DFT results

| Formula | Method | Remark | ΔE_r (each adsorbed species calculated separately) [eV] |
|---|---|---|---|
| the reaction CH3C(CH2)CH3* → CH3C(CH2)CH2* + H* on W(110) | RPBE//rev-vdW-DF2 | not checked against measurements | -0.79 |
| surface decomposition of CH3C(CH2)N* to CH2C(CH2)N* + H* on the Al termination of θ-CuAl2(001) | RPBE//rev-vdW-DF2 | not checked against measurements; the surface itself rearranges | -0.09 |